HSE03 predicts that LaIrGa<sub>5</sub> [P4/mmm] has a wavenumber of the lowest-lying optical phonon at the Brillouin zone centre (negative if imaginary) of 73.24 1/cm.